a-SiO2 surface with OH coverage of 4.1 nm⁻², etch step (*O)2SiF2 + COF2(g) → (*O)SiF3 + *OCOF (COF2 breaking the Si-O back bond; once the site has reacted with 1 HF), at the Si that starts bonded to F at 1.57, F at 1.58, O at 1.59 and O at 1.61 Å, whose 1.61 Å bond breaks, 1.45 nm² cell | r²SCAN+rVV10 (remark: one patch of a glass that a learned potential made; one site of one small amorphous model; the surface is metastable, as it has a lower form; charges from the smooth valence density) | Σq_Bader (gas-derived atoms, TS) -0.26 e | summed Bader partial charge of the atoms supplied by the gas (after reaction, before product desorption) -0.26 e
(0001)-oriented β-Si3N4 covered by NH2 and NH species at respective areal densities of 6.0 and 6.0 per nm², etch step (*N)2GeF2 + H2O(g) → (*N)GeF2(OH) + *NH (H2O breaking the Ge-N back bond; once the site has reacted with 1 HF; Ge in place of the reacting Si atom; the site also has a dative bond to *NH2), 1.50 nm² cell | r²SCAN+rVV10 (remark: charges from the smooth valence density) | Σq_Bader (gas-derived atoms, TS) -0.09 e | summed Bader partial charge of the atoms supplied by the gas (after reaction, before product desorption) -0.21 e